Computed values

Compound, Case, Functional, Remark, Bond length Cl-Ti (to the surface) [Å], Height above the adsorbate-free surface's top heavy atom [Å]
bare TiN (100) substrate, "Cl atom (bonded to Ti of the surface; one of 2 alike) of intact adsorbed GaCl3, surface concentration Γ = 0.86 nm⁻²", r²SCAN+rVV10, "partly dissociated, with a bond stretched by over 18%; at best metastable, as a reacted form is lower", 2.45, 2.4